compound & symmetry & system & theory & remark & result \\
\hline
Ca$_2$GdYLi$_4$Pb$_4$ & C2/m & - & HSE12s & - & computed E$_g$ 0.0 eV \\
Mn$_3$Co$_5$Ni$_2$ & P4mm & - & PBEsol & not the ground state & compression modulus 238 GPa \\
W$_3$Rh$_5$ & Amm2 & - & MS0 & - & electronic DOS in a window of about ±0.4 eV centered on the Fermi energy 0.710 states/eV per atom \\
Pb$_2$FeNbO$_6$ & I4/mmm & $\mathrm{Tl_{Pb}}$ center, 1-in-6 replacement & PBEsol & not the ground state & electronic DOS in a window of about ±0.4 eV centered on the Fermi energy 0.246 states/eV per atom; spin polarization P close to the Fermi level -15.80 %; largest on-site spin moment 3.789 Bohr magnetons \\
Rh$_2$Pt(0001) slab & P$\bar{3}$m1 & 6.6 Å thick film & r²SCAN & - & computed E$_g$ 0.0 eV \\
RuCuO$_4$ & - & (010) surface slab, thickness ≈ 9 Å, indexed as {100} in the underlying tetragonal cell, S substituted for the outermost O & PBEsol & - & electronic DOS in a window of about ±0.2 eV centered on the Fermi energy 0.535 states/eV per atom \\
ordered Al$_{0.5}$In$_{1.5}$Cu & Fmm2 & - & r²SCAN+D3(BJ) & doubtful: it includes the strain energy of another functional's geometry & energy of mixing ΔE$_{mix}$ (reference states: Al$_2$Cu and In$_2$Cu, both in space group I4/mcm) 59.03 meV/atom \\
SrPtWO$_6$ & P312 & $\mathrm{Va_{O}}^{0}$ center, 27-atom supercell, referenced to the pure elements & optB86b-vdW & doubtful: it includes the strain energy of another functional's geometry & formation energy E$_f$ 2.6 eV \\
ScTaO4 & Pmn21 & - & MACE-MPA-0 (machine-learned potential) & - & atomic volume 20 Å³/atom \\
Na$_2$GaF$_5$ & C2/m & - & N12-SX & - & computed E$_g$ 7.9 eV \\
In$_4$BiTe$_2$ & I4$_1$/amd & $\mathrm{Sn_{Bi}}$ center, 1-in-4 replacement & MS0 & doubtful: it includes the strain energy of another functional's geometry & ΔE$_{sub}$ 0.1 eV \\
Y$_6$MoO$_{12}$ & R$\bar{3}$ & $\mathrm{La_{Y}}$ center, 1-in-12 replacement & WC & doubtful: it includes the strain energy of another functional's geometry & ΔE$_{sub}$ 0.7 eV \\
FePdNi$_2$N & P4/mmm & $\mathrm{Al_{Fe}}$ center, 1-in-6 replacement & HSE06 & doubtful: it includes the strain energy of another functional's geometry & ΔE$_{sub}$ -1.1 eV \\
Rb$_2$CuTaSe$_4$(010) slab & Fddd & 17.3 Å thick film & r²SCAN & - & IP 4.5 eV \\
VCrB$_2$ & Amm2 & $\mathrm{W_{V}}$ center, 1-in-7 replacement & rev-vdW-DF2 & - & electronic DOS in a window of about ±0.4 eV centered on the Fermi energy 0.556 states/eV per atom \\
V$_4$Ru$_3$Co(110) slab & P4/mmm & 8.4 Å thick film & PBEsol & - & surface formation energy 2.5 J/m2 \\